Relaxed structures from a DFT study of Ga on Al's site at the Al core of the 30° Shockley partial in AlSb (F-43m)

They can include metastable forms and reference structures, such as a clean host or a free molecule. Learned potentials proposed many of the starting structures, and made any amorphous part.

The defect in the dipole's cell (Al287GaSb288), relaxed in r2SCAN:
576
Lattice="23.3494 -21.4254 1.0394 22.1577 21.4254 -0.9375 0 0 17.4789" pbc="T T T"
Sb 13.612 10.252 -0.399
Al 16.154 11.133 -0.262
Al 31.293 11.138 -0.33
Sb 18.73 6.685 -0.211
Sb 26.309 6.668 -0.178
Al 21.26 7.564 -0.176
Al 28.824 7.553 -0.238
Sb 21.229 10.238 -0.19
Sb 28.79 10.225 -0.242
Al 23.755 11.123 -0.185
Sb 16.183 13.814 -0.233
Al 18.722 14.699 -0.156
Al 26.273 14.688 -0.18
Sb 23.87 3.105 -0.091
Al 18.801 4.013 -0.139
Al 26.385 3.996 -0.118
Sb 23.755 13.798 -0.146
Sb 18.791 17.375 -0.063
Sb 26.298 17.363 -0.096
Al 24 0.434 0.04
Al 16.573 0.458 0.047
Al 21.329 18.283 -0.037
Sb 14.118 -0.488 0.136
Al 14.142 -3.17 0.299
Al 29.271 -3.117 0.254
Sb 31.914 -7.557 0.422
Sb 34.477 -3.905 0.425
Al 11.685 -6.869 0.5
Al 34.448 -6.608 0.526
Sb 11.712 -4.239 0.508
Sb 9.135 -7.632 0.642
Al 6.643 -3.151 0.772
Ga 37.034 -3.063 0.912
Sb 6.698 -0.458 0.932
Al 4.249 0.486 1.044
Sb 44.901 -0.462 1.166
Al 42.401 0.448 1.232
Sb 4.609 3.143 1.32
Sb 37.189 -0.407 1.357
Al 7.177 4.013 1.394
Sb 7.238 6.693 1.495
Al 37.579 4.079 1.616
Sb 37.62 6.741 1.655
Al 9.789 7.55 1.702
Sb 12.44 3.074 1.826
Sb 35.074 3.253 1.808
Al 32.586 7.617 1.804
Sb 32.567 10.278 1.831
Al 12.344 11.174 1.762
Sb 14.911 6.684 1.868
Sb 30.094 6.678 1.938
Sb 17.43 10.247 1.936
Sb 10.437 -0.67 1.996
Al 14.968 4.006 1.952
Al 30.159 4.001 2.004
Sb 22.526 6.672 2.017
Al 17.448 7.57 1.96
Al 25.047 7.556 2.007
Sb 25.012 10.229 1.996
Al 19.963 11.13 1.993
Al 27.531 11.113 1.952
Sb 19.978 13.807 2.032
Sb 27.521 13.785 1.987
Al 22.506 14.698 2.05
Sb 32.737 -0.453 2.12
Sb 20.076 3.115 2.069
Sb 27.652 3.107 2.07
Al 22.599 3.999 2.082
Sb 22.559 17.374 2.142
Al 25.083 18.281 2.117
Sb 25.302 -0.459 2.22
Al 20.238 0.447 2.244
Al 27.813 0.434 2.181
Sb 17.73 -0.45 2.292
Al 12.821 0.448 2.253
Sb 20.402 -18.297 2.395
Al 22.921 -17.39 2.358
Sb 22.992 -14.714 2.441
Al 22.991 -6.688 2.449
Sb 22.929 -4.015 2.376
Al 17.877 -3.123 2.404
Al 25.451 -3.129 2.381
Al 17.972 -13.806 2.505
Al 25.519 -13.823 2.452
Sb 17.977 -11.135 2.533
Sb 25.547 -11.146 2.482
Al 28.079 -10.259 2.53
Al 20.493 -10.248 2.484
Sb 20.47 -7.575 2.466
Sb 28.073 -7.582 2.501
Al 15.42 -6.707 2.55
Sb 15.377 -4.032 2.499
Sb 30.566 -4.01 2.48
Al 33.094 -3.075 2.534
Al 30.606 -6.687 2.582
Al 10.399 -3.285 2.619
Al 35.053 0.712 2.618
Sb 33.166 -11.178 2.69
Al 12.935 -10.29 2.674
Sb 12.921 -7.627 2.71
Sb 35.715 -7.555 2.742
Al 7.873 -6.757 2.841
Sb 7.885 -4.093 2.905
Al 38.263 -6.699 2.979
Al 8.163 0.458 3.001
Sb 38.319 -4.02 3.068
Al 40.883 -3.142 3.166
Sb 3.081 -0.461 3.237
Al 0.588 0.458 3.301
Sb 41.152 -0.473 3.397
Al 38.652 0.395 3.497
Sb 8.502 3.084 3.562
Sb 38.802 3.098 3.749
Al 11.078 3.913 3.943
Sb 11.075 6.617 3.917
Al 36.366 7.609 3.86
Al 33.869 4.175 4.003
Sb 33.828 6.815 3.994
Al 13.61 7.555 4.029
Sb 13.612 10.25 3.972
Al 31.308 11.137 4.036
Al 28.833 7.566 4.128
Sb 28.797 10.238 4.126
Al 16.151 11.139 4.11
Sb 16.172 13.824 4.14
Sb 16.255 3.114 4.178
Sb 31.425 3.106 4.176
Al 18.791 4.002 4.235
Al 26.386 3.997 4.248
Sb 18.724 6.677 4.16
Sb 26.318 6.671 4.189
Al 21.255 7.561 4.195
Sb 21.23 10.237 4.179
Al 23.756 11.125 4.185
Sb 23.766 13.803 4.222
Al 18.713 14.701 4.219
Al 26.288 14.696 4.189
Al 31.519 0.41 4.331
Sb 23.874 3.108 4.275
Sb 18.769 17.377 4.317
Sb 26.341 17.376 4.27
Al 21.306 18.281 4.339
Sb 21.536 -0.454 4.417
Sb 29.018 -0.461 4.412
Al 16.408 0.45 4.445
Al 24.04 0.438 4.396
Sb 24.165 -18.289 4.538
Al 19.145 -17.4 4.596
Al 26.701 -17.385 4.552
Sb 26.78 -14.709 4.641
Al 21.73 -13.823 4.634
Sb 24.258 -7.58 4.643
Sb 19.15 -4.019 4.585
Sb 26.73 -4.023 4.589
Al 21.66 -3.125 4.552
Al 29.256 -3.123 4.63
Sb 13.879 -0.469 4.563
Sb 19.213 -14.72 4.673
Al 29.32 -13.823 4.709
Sb 21.75 -11.145 4.666
Sb 29.359 -11.14 4.729
Al 16.719 -10.256 4.729
Al 24.274 -10.256 4.664
Sb 16.697 -7.586 4.719
Al 19.209 -6.691 4.653
Al 26.787 -6.697 4.671
Al 14.098 -3.14 4.673
Sb 14.214 -11.161 4.827
Al 31.9 -10.25 4.849
Sb 31.916 -7.556 4.791
Sb 34.482 -3.906 4.782
Al 11.625 -6.697 4.877
Al 34.451 -6.611 4.891
Sb 11.591 -3.999 4.892
Sb 9.129 -7.619 5.011
Al 6.709 -3.157 5.137
Sb 6.976 -0.473 5.242
Al 35.115 0.716 5.233
Al 37.063 -3.096 5.258
Al 4.447 0.455 5.376
Sb 44.82 -0.461 5.561
Al 42.322 0.45 5.638
Sb 37.431 -0.472 5.713
Sb 4.639 3.128 5.679
Al 7.196 4.004 5.744
Sb 7.249 6.686 5.852
Al 37.606 4.08 5.954
Sb 37.629 6.741 6.024
Sb 35.116 3.233 6.132
Al 9.795 7.55 6.064
Al 12.344 11.176 6.131
Sb 12.399 3.048 6.218
Sb 14.898 6.665 6.243
Al 32.58 7.626 6.206
Sb 32.565 10.285 6.214
Al 14.946 3.982 6.331
Al 30.148 4.007 6.341
Sb 30.087 6.682 6.307
Al 17.438 7.56 6.33
Sb 17.426 10.239 6.303
Al 27.53 11.108 6.323
Sb 20.082 3.115 6.436
Sb 27.644 3.107 6.44
Sb 22.528 6.672 6.385
Al 25.05 7.554 6.373
Sb 25.012 10.227 6.365
Al 19.961 11.125 6.361
Sb 19.981 13.802 6.396
Sb 27.515 13.779 6.363
Al 22.509 14.697 6.414
Sb 32.96 -0.392 6.473
Al 22.603 3.999 6.45
Sb 22.567 17.374 6.499
Al 25.09 18.286 6.471
Sb 17.76 -0.456 6.593
Sb 25.27 -0.463 6.612
Al 20.26 0.446 6.577
Al 27.77 0.434 6.583
Al 22.908 -17.389 6.732
Sb 20.384 -18.296 6.769
Sb 22.986 -14.713 6.812
Al 25.513 -13.815 6.824
Sb 20.468 -7.575 6.842
Al 22.988 -6.69 6.823
Sb 15.379 -4.038 6.84
Sb 22.924 -4.017 6.752
Sb 30.59 -3.988 6.845
Al 17.88 -3.127 6.758
Al 25.445 -3.132 6.755
Al 12.665 0.429 6.805
Al 17.978 -13.803 6.873
Sb 17.978 -11.133 6.907
Sb 25.547 -11.138 6.852
Al 28.081 -10.251 6.903
Al 20.494 -10.248 6.857
Sb 28.082 -7.571 6.87
Al 15.426 -6.712 6.904
Al 30.617 -6.671 6.95
Al 33.122 -3.041 6.891
Al 12.935 -10.293 7.01
Sb 12.924 -7.632 7.005
Sb 33.167 -11.179 7.058
Sb 35.711 -7.552 7.114
Al 7.867 -6.769 7.22
Al 10.373 -3.28 7.194
Sb 7.863 -4.107 7.312
Al 38.258 -6.694 7.363
Sb 38.306 -4.013 7.467
Sb 3.126 -0.454 7.529
Al 40.865 -3.132 7.553
Al 0.627 0.459 7.616
Al 8.003 0.486 7.557
Sb 10.37 -0.663 7.81
Sb 41.058 -0.456 7.82
Al 38.552 0.475 7.962
Sb 8.463 3.114 7.954
Sb 38.786 3.149 8.135
Al 36.362 7.615 8.226
Al 11.056 3.928 8.325
Al 33.867 4.055 8.347
Sb 11.065 6.627 8.29
Sb 13.611 10.252 8.34
Sb 33.853 6.727 8.353
Al 13.605 7.558 8.399
Al 31.293 11.137 8.409
Sb 16.276 3.114 8.545
Sb 31.391 3.134 8.534
Sb 18.73 6.685 8.529
Al 28.825 7.553 8.501
Sb 21.229 10.238 8.549
Sb 28.79 10.225 8.498
Al 16.154 11.133 8.478
Sb 16.183 13.815 8.506
Al 31.606 0.471 8.616
Sb 23.87 3.105 8.648
Al 18.801 4.013 8.601
Al 26.385 3.995 8.621
Sb 26.309 6.668 8.561
Al 21.26 7.564 8.564
Al 23.754 11.123 8.554
Sb 23.754 13.798 8.593
Al 18.722 14.699 8.584
Al 26.272 14.688 8.56
Sb 26.298 17.363 8.643
Sb 29.098 -0.451 8.746
Sb 18.79 17.375 8.676
Al 21.329 18.283 8.703
Sb 21.488 -0.453 8.799
Al 24 0.433 8.78
Al 16.573 0.458 8.787
Sb 24.175 -18.29 8.897
Al 26.712 -17.388 8.908
Al 21.646 -3.124 8.923
Sb 14.118 -0.488 8.875
Al 19.145 -17.393 8.975
Sb 19.212 -14.715 9.046
Sb 26.785 -14.711 9
Al 21.731 -13.821 9.007
Sb 21.754 -11.144 9.036
Al 24.278 -10.253 9.035
Sb 24.265 -7.577 9.012
Al 19.195 -6.689 9.024
Al 26.794 -6.69 9.04
Sb 19.132 -4.014 8.957
Sb 26.741 -4.015 8.956
Al 14.142 -3.17 9.039
Al 29.27 -3.117 8.994
Al 29.326 -13.834 9.072
Sb 29.36 -11.149 9.096
Al 16.707 -10.255 9.1
Sb 16.68 -7.582 9.092
Sb 14.191 -11.14 9.196
Al 31.899 -10.254 9.218
Sb 31.912 -7.559 9.162
Al 11.685 -6.869 9.239
Sb 11.712 -4.239 9.247
Sb 34.464 -3.908 9.157
Al 34.444 -6.612 9.264
Sb 9.135 -7.633 9.381
Al 6.643 -3.151 9.511
Al 37.026 -3.064 9.65
Sb 6.698 -0.458 9.671
Al 4.249 0.486 9.784
Sb 44.901 -0.462 9.905
Al 42.401 0.448 9.971
Sb 37.194 -0.404 10.105
Sb 4.609 3.143 10.059
Al 7.177 4.013 10.133
Sb 7.238 6.692 10.235
Al 37.579 4.079 10.354
Sb 37.62 6.741 10.394
Al 9.789 7.55 10.441
Sb 35.072 3.258 10.548
Al 32.586 7.617 10.543
Al 12.344 11.174 10.501
Sb 12.44 3.074 10.565
Sb 14.911 6.684 10.608
Sb 32.567 10.278 10.57
Sb 10.437 -0.67 10.736
Al 14.968 4.007 10.692
Al 30.159 4.001 10.743
Sb 30.094 6.678 10.678
Al 17.448 7.571 10.7
Al 25.047 7.556 10.746
Sb 17.429 10.248 10.676
Sb 25.012 10.229 10.735
Al 19.963 11.131 10.732
Al 27.531 11.113 10.691
Sb 27.521 13.784 10.726
Sb 20.076 3.115 10.808
Sb 27.653 3.106 10.809
Al 22.599 3.999 10.821
Sb 22.526 6.672 10.757
Sb 19.977 13.807 10.772
Al 22.505 14.698 10.789
Sb 32.741 -0.452 10.859
Al 27.813 0.434 10.921
Sb 22.559 17.374 10.881
Al 25.082 18.281 10.856
Sb 25.302 -0.459 10.959
Sb 17.73 -0.45 11.032
Al 12.821 0.448 10.992
Al 20.238 0.447 10.983
Sb 20.401 -18.297 11.134
Al 22.92 -17.39 11.097
Sb 22.929 -4.015 11.115
Al 17.877 -3.123 11.143
Al 25.451 -3.129 11.121
Sb 22.992 -14.714 11.18
Al 17.972 -13.805 11.244
Al 25.519 -13.823 11.191
Sb 25.546 -11.146 11.222
Al 20.493 -10.248 11.223
Sb 20.47 -7.575 11.205
Sb 28.072 -7.582 11.24
Al 22.991 -6.688 11.188
Sb 15.377 -4.032 11.238
Sb 30.565 -4.01 11.221
Sb 17.977 -11.135 11.272
Al 28.079 -10.259 11.27
Al 15.42 -6.707 11.289
Al 30.605 -6.687 11.322
Al 33.091 -3.076 11.273
Sb 33.166 -11.178 11.43
Al 12.935 -10.29 11.414
Sb 12.921 -7.627 11.449
Al 10.399 -3.285 11.359
Al 35.055 0.719 11.357
Sb 35.716 -7.554 11.481
Al 7.873 -6.758 11.58
Sb 7.885 -4.093 11.644
Al 38.265 -6.699 11.721
Al 8.163 0.458 11.741
Sb 38.324 -4.02 11.812
Al 40.887 -3.142 11.909
Sb 3.081 -0.461 11.977
Al 0.588 0.458 12.04
Sb 41.152 -0.473 12.137
Al 38.654 0.4 12.24
Sb 8.502 3.084 12.302
Sb 38.803 3.102 12.489
Al 36.366 7.609 12.6
Al 11.078 3.913 12.683
Al 33.868 4.179 12.743
Sb 11.075 6.617 12.656
Sb 33.828 6.818 12.735
Sb 13.612 10.251 12.712
Al 13.609 7.556 12.769
Al 31.309 11.137 12.775
Sb 16.256 3.114 12.918
Sb 31.426 3.106 12.915
Sb 18.724 6.677 12.9
Sb 26.319 6.671 12.928
Al 21.255 7.561 12.935
Al 28.833 7.566 12.867
Sb 21.23 10.237 12.918
Sb 28.797 10.238 12.865
Al 16.151 11.14 12.85
Al 23.756 11.125 12.924
Sb 16.172 13.825 12.883
Al 26.288 14.696 12.928
Sb 23.874 3.108 13.015
Al 18.791 4.002 12.974
Al 26.386 3.997 12.988
Sb 23.766 13.803 12.961
Al 18.713 14.701 12.959
Sb 26.341 17.376 13.009
Al 24.04 0.438 13.136
Al 31.521 0.41 13.069
Sb 18.77 17.377 13.059
Al 21.307 18.281 13.079
Sb 21.536 -0.454 13.156
Sb 29.02 -0.461 13.152
Al 16.408 0.45 13.184
Sb 24.165 -18.289 13.277
Al 19.146 -17.399 13.336
Al 26.701 -17.385 13.292
Sb 19.15 -4.019 13.324
Sb 26.732 -4.023 13.329
Al 21.66 -3.125 13.291
Sb 13.879 -0.47 13.302
Sb 19.213 -14.719 13.412
Sb 26.781 -14.709 13.38
Al 21.731 -13.822 13.373
Al 29.32 -13.823 13.449
Sb 21.75 -11.145 13.405
Al 24.274 -10.255 13.403
Sb 24.258 -7.58 13.383
Al 19.209 -6.691 13.392
Al 26.788 -6.696 13.411
Al 14.098 -3.14 13.413
Al 29.258 -3.122 13.372
Sb 29.359 -11.14 13.468
Al 16.72 -10.255 13.469
Sb 16.697 -7.585 13.458
Sb 31.917 -7.555 13.531
Sb 34.483 -3.905 13.521
Sb 14.214 -11.16 13.566
Al 31.9 -10.25 13.589
Al 11.625 -6.697 13.616
Al 34.452 -6.611 13.631
Sb 11.591 -3.999 13.631
Sb 9.129 -7.62 13.75
Al 6.709 -3.157 13.876
Al 37.064 -3.096 14.001
Sb 6.976 -0.474 13.981
Al 35.115 0.72 13.972
Al 4.447 0.455 14.115
Sb 44.821 -0.461 14.3
Al 42.323 0.45 14.377
Sb 4.639 3.128 14.418
Sb 37.43 -0.471 14.452
Al 7.196 4.004 14.483
Sb 7.249 6.686 14.592
Al 37.606 4.081 14.694
Sb 37.629 6.743 14.764
Al 9.795 7.55 14.804
Sb 35.116 3.236 14.872
Al 32.579 7.627 14.947
Al 12.344 11.177 14.87
Sb 12.399 3.048 14.958
Sb 14.898 6.665 14.982
Sb 30.087 6.683 15.047
Sb 17.426 10.239 15.042
Sb 32.565 10.286 14.954
Al 14.946 3.982 15.071
Al 30.148 4.007 15.081
Sb 22.528 6.672 15.124
Al 17.438 7.56 15.069
Al 25.05 7.554 15.113
Sb 25.012 10.227 15.104
Al 19.962 11.124 15.1
Al 27.53 11.108 15.062
Sb 19.981 13.801 15.136
Sb 27.515 13.779 15.102
Sb 32.962 -0.391 15.212
Sb 20.082 3.115 15.175
Sb 27.644 3.107 15.179
Al 22.603 3.999 15.189
Al 22.509 14.697 15.154
Sb 22.568 17.374 15.239
Al 25.091 18.286 15.21
Sb 17.76 -0.456 15.333
Al 20.26 0.446 15.316
Al 27.77 0.435 15.322
Sb 25.27 -0.462 15.351
Sb 20.385 -18.296 15.508
Al 22.908 -17.389 15.471
Sb 22.925 -4.017 15.492
Al 17.879 -3.127 15.497
Al 25.445 -3.131 15.495
Al 12.665 0.429 15.545
Sb 22.986 -14.712 15.552
Al 17.978 -13.803 15.612
Al 25.513 -13.814 15.563
Sb 17.978 -11.132 15.647
Sb 25.548 -11.137 15.591
Al 28.082 -10.25 15.642
Al 20.494 -10.247 15.596
Sb 20.468 -7.574 15.582
Sb 28.083 -7.57 15.61
Al 15.426 -6.712 15.644
Al 22.988 -6.69 15.562
Sb 15.379 -4.038 15.579
Sb 30.595 -3.986 15.587
Al 33.13 -3.039 15.635
Al 12.935 -10.293 15.749
Sb 12.924 -7.632 15.744
Al 30.619 -6.669 15.69
Sb 33.168 -11.178 15.797
Sb 35.711 -7.552 15.854
Al 10.373 -3.28 15.934
Al 7.868 -6.768 15.959
Al 38.257 -6.691 16.106
Sb 7.863 -4.107 16.051
Sb 38.304 -4.008 16.212
Al 40.865 -3.131 16.294
Sb 3.126 -0.454 16.269
Al 8.002 0.486 16.297
Al 0.627 0.459 16.355
Sb 10.37 -0.663 16.55
Sb 41.059 -0.455 16.56
Al 38.553 0.473 16.699
Sb 8.463 3.115 16.693
Sb 38.786 3.148 16.875
Sb 11.065 6.627 17.029
Al 36.362 7.615 16.966
Al 11.056 3.928 17.065
Al 33.868 4.055 17.087
Sb 33.853 6.727 17.093
Al 13.605 7.558 17.139
Sb 16.276 3.114 17.284
Sb 31.391 3.134 17.273
Al 31.606 0.472 17.354
Sb 21.488 -0.453 17.538
Sb 29.098 -0.451 17.485
Sb 24.175 -18.289 17.636
Al 26.712 -17.387 17.647
Al 19.145 -17.394 17.715
Sb 26.785 -14.711 17.74
Al 21.731 -13.821 17.746
Sb 19.132 -4.014 17.696
Sb 26.742 -4.015 17.695
Al 21.646 -3.124 17.662
Sb 19.213 -14.715 17.785
Al 29.327 -13.833 17.811
Sb 21.754 -11.144 17.776
Sb 29.361 -11.148 17.835
Al 16.707 -10.255 17.839
Al 24.278 -10.253 17.774
Sb 16.68 -7.582 17.832
Sb 24.265 -7.577 17.752
Al 19.195 -6.688 17.764
Al 26.794 -6.69 17.779
Sb 14.191 -11.139 17.936
Al 31.9 -10.253 17.957
